Calculated properties

bare m-HfO2(-111) surface, surface Hf atom (bonded to 6 O, and to Co of the adsorbate; 1.1 Å below the adsorbate-free surface's top heavy atom) beside intact adsorbed CoCp(CO)2, surface coverage 0.76 nm⁻² / HSE06 ΔSCF on r2SCAN+rVV10 geometries (remark: its lab check passed, but had no case like this; less sure, as electrons probably drifted into a level that the hole pulls down; less sure for a transition metal in a compound) / XPS chemical shift of Hf 4f7/2 from the substrate component: 0.04 eV